First-principles data

| Formula | Space group | Theory | Remark | Result | observed |
|---|---|---|---|---|---|
| RuSb2(010) [Pnnm] on CdCl2(0001) [R-3m] | - | r²SCAN+rVV10 | - | ideal work of separation 0.213 J/m^2; shortest interatomic distance across the interface 3.74 Å; interface dipole barrier 0.120 eV | - |
| KBr(100) [Fm-3m]/TmN(100) [Fm-3m] stack, coincidence cell 2 | - | r²SCAN+rVV10 with HSE06 band edges | 4f levels left out | valence band offset Ev(KBr) − Ev(TmN) -2.99 eV; conduction band offset Ec(KBr) − Ec(TmN) 1.59 eV | - |
| InAs(110) [F-43m]/Gd2O3(110) [Ia-3] stack | - | r²SCAN+rVV10 with HSE06 band edges | 4f levels left out | valence band offset Ev(InAs) − Ev(Gd2O3) 2.28 eV; conduction band offset Ec(InAs) − Ec(Gd2O3) -2.82 eV | - |
| La2TiO5(100) [Pnma]/NaCl(100) [Fm-3m] stack | - | r²SCAN+rVV10 with HSE06 band edges | - | valence band offset Ev(La2TiO5) − Ev(NaCl) 1.40 eV; conduction band offset Ec(La2TiO5) − Ec(NaCl) -0.188 eV | - |
| Cd(0001)/Ti-ended 211 MAX-type Ti2SC(0001) stack | - | r²SCAN+rVV10 | - | ideal work of separation 2.67 J/m^2; work of adhesion Wad (at most 2γ_metal) 0.919 J/m^2; contact angle 0 °; interfacial separation 2.51 Å | - |
| monoclinic Li2HfO3 | C2/c | r2SCAN | - | formation enthalpy -3.01 eV atom⁻¹ | formation enthalpy = -1774 kJ/mol (monoclinic, 298 K) |
| In0.75Al0.1875Ga0.0625As/Al0.875Ga0.125As0.125Sb0.875 on In0.875Al0.125As(001) | - | HSE06 + SOC | - | conduction band offset Ec(Al0.875Ga0.125As0.125Sb0.875) − Ec(In0.75Al0.1875Ga0.0625As) 1.06 eV; valence band offset Ev(In0.75Al0.1875Ga0.0625As) − Ev(Al0.875Ga0.125As0.125Sb0.875) -0.333 eV; calculated bandgap of In0.75Al0.1875Ga0.0625As 0.651 eV; calculated bandgap of Al0.875Ga0.125As0.125Sb0.875 1.37 eV | - |
| BaF2(110) [Fm-3m]/Ba4Ta2O9(0001) [P63/m] stack | - | r²SCAN+rVV10 with HSE06 band edges | - | valence band offset Ev(BaF2) − Ev(Ba4Ta2O9) -3.01 eV; conduction band offset Ec(BaF2) − Ec(Ba4Ta2O9) 0.228 eV | - |
| NbPd3(001) [I4/mmm] on Ar(100) [Fm-3m] | - | r²SCAN+rVV10 | - | shortest interatomic distance across the interface 3.35 Å; interface dipole barrier 0.448 eV | - |
| Fm-3m Pt(111) on P-3m1 La2O2S(0001), fit 3 | - | r²SCAN+rVV10 | this method failed a lab check: work of separation | ideal work of separation 1.40 J/m^2 | - |
| orthorhombic ScTi3V4W4B8C4 | Amm2 | PBEsol | - | formation enthalpy -0.74 eV atom⁻¹ | - |
| Fm-3m Au(111) on F-43m CdSe(111)A, fit 4 | - | r²SCAN+rVV10 | - | shortest interatomic distance across the interface 2.49 Å; interface dipole barrier -0.0172 eV | - |
| Fm-3m YH2(111) on Fm-3m SrS(100) | - | r²SCAN+rVV10 | this method failed a lab check: work of separation | ideal work of separation 0.483 J/m^2 | - |
| MgNb2O6(110) [Pbcn] on CaNb2O6(010) [Pbcn], coincidence cell 2 | - | r²SCAN+rVV10 | - | ideal work of separation 1.41 J/m^2; shortest interatomic distance across the interface 2.07 Å; interface dipole barrier -0.0809 eV | - |
| Cr(110)/HfO2(001) (tetragonal zirconia type) stack | - | r²SCAN+rVV10 | this method failed a lab check: a work of adhesion's change between two substrates | ideal work of separation 2.17 J/m^2; work of adhesion Wad (at most 2γ_metal) 2.17 J/m^2; contact angle 108 ° | - |
| NiAl(110)/Nb-ended 211 MAX-type Nb2AlC(0001) stack | - | r²SCAN+rVV10 | - | ideal work of separation 4.37 J/m^2; work of adhesion Wad (at most 2γ_metal) 4.00 J/m^2; contact angle 0 °; interfacial separation 2.22 Å | - |
| MgBr2(0001) [P-3m1] on RbLuS2(0001) [R-3m] | - | r²SCAN+rVV10 | - | ideal work of separation 0.150 J/m^2; shortest interatomic distance across the interface 3.70 Å; interface dipole barrier 0.790 eV | - |
| TiSi(001) [Pnma] contact to ZnTe(110) [F-43m] | - | r²SCAN+rVV10 with HSE06 band edges | this method failed a lab check: a barrier's change between two metals on one substrate | electron injection barrier 1.04 eV; hole injection barrier 0.989 eV | - |
| TiN(100) [Fm-3m] on V3B4(001) [Immm] | - | r²SCAN+rVV10 | - | ideal work of separation 5.97 J/m^2; shortest interatomic distance across the interface 1.97 Å; contact potential difference -1.26 eV | - |
| Fm-3m Al(100) on Cmc21 BaMgF4(010) | - | r²SCAN+rVV10 with HSE06 band edges | this method failed a lab check: a barrier's change between two metals on one substrate | electron injection barrier 2.36 eV; hole injection barrier 7.11 eV | - |
| Re(0001)/wurtzite-type ZnO(10−10) stack | - | r²SCAN+rVV10 | this method failed a lab check: a work of adhesion's change between two substrates | ideal work of separation 1.94 J/m^2; work of adhesion Wad (at most 2γ_metal) 1.94 J/m^2; contact angle 113 ° | - |
| GaP0.375Sb0.625/In0.1875Ga0.8125P0.5Sb0.5 on GaAs(001) | - | HSE06 + SOC | - | conduction band offset Ec(In0.1875Ga0.8125P0.5Sb0.5) − Ec(GaP0.375Sb0.625) 0.0299 eV; valence band offset Ev(GaP0.375Sb0.625) − Ev(In0.1875Ga0.8125P0.5Sb0.5) 0.157 eV; calculated bandgap of GaP0.375Sb0.625 0.919 eV; calculated bandgap of In0.1875Ga0.8125P0.5Sb0.5 1.11 eV | - |
| MoO2(100) [P42/mnm] on YSi2(001) [I41/amd] | - | r²SCAN+rVV10 | - | ideal work of separation 1.95 J/m^2; shortest interatomic distance across the interface 1.64 Å; contact potential difference 1.69 eV | - |
| interface of Al0.0625Ga0.9375As0.5Sb0.5 with In0.4375Al0.1875Ga0.375As, pseudomorphic on InP(110) | - | HSE06 + SOC | - | conduction band offset Ec(In0.4375Al0.1875Ga0.375As) − Ec(Al0.0625Ga0.9375As0.5Sb0.5) -0.364 eV; valence band offset Ev(Al0.0625Ga0.9375As0.5Sb0.5) − Ev(In0.4375Al0.1875Ga0.375As) 0.444 eV; calculated bandgap of Al0.0625Ga0.9375As0.5Sb0.5 0.810 eV; calculated bandgap of In0.4375Al0.1875Ga0.375As 0.891 eV | - |